Computed values

crystal & space group & case & theory & result & observed \\
\hline
wurtzite cadmium sulphide & P6$_{3}$mc & - & HSE & computed lowest direct bandgap 2.285 eV & band gap = 2.4 eV (bulk) \\
Rb$_{4}$Br$_{3}$F & Pm-3m & - & revPBE & E$_{f}$ -2.17 eV atom⁻¹ & - \\
half-Heusler yttrium platinum antimonide & - & under 2 GPa pressure & GGA-PBEsol & lowest q = 0 optical phonon frequency ν$_{opt}$ (minus sign if imaginary) 138.0 cm⁻¹; Tr(κ$_{L}$)/3 at 300 K 6.320 W/(m K); directionally averaged lattice thermal conductivity at 300 K without isotope scattering 6.348 W/(m K) & - \\
Ni$_{2}$CaGe$_{2}$ & I4/mmm & - & GGA-PBEsol & bulk modulus B 99 GPa & - \\